First-principles data

Task: estimate the HSE06 result for a defect pair of a phosphorus dopant on a nitrogen site and a manganese dopant on a gallium site in hexagonal GaN (charge 0, spin 2, about C3v symmetry, nucleus: Ga with 3 N at 1.93 to 1.94 Å and 1 P at 2.24 Å, 3.74 Å from the atom with the most spin, mean of 3 alike).
Answer: quadrupole coupling eQVzz/h of ⁶⁹Ga -6.59 MHz, field-gradient asymmetry η 0.75, net spin on the atom (in its Voronoi cell) 0.006 electrons, net s spin on the atom (in its PAW sphere) 0.003 electrons, net p spin on the atom (in its PAW sphere) 0.007 electrons and net d spin on the atom (in its PAW sphere) -0.001 electrons

Task: estimate the HSE06 result for a defect pair of a gallium-site vacancy and a sulfur dopant on an oxygen site in beta-Ga2O3 (No. 12) (charge 0, spin 1/2, on the Ga site with 4 O at a mean 1.84 Å and the O site with 3 Ga at a mean 1.87 Å, about C1 symmetry, nucleus: Ga with 6 O at 1.95 to 2.13 Å, 3.43 Å from the atom with the most spin) (remark: a lower, rearranged state exists).
Answer: quadrupole coupling eQVzz/h of ⁶⁹Ga -18.4 MHz, field-gradient asymmetry η 0.36, net spin on the atom (in its Voronoi cell) -0.002 electrons, net s spin on the atom (in its PAW sphere) -0.002 electrons and net p spin on the atom (in its PAW sphere) -0.002 electrons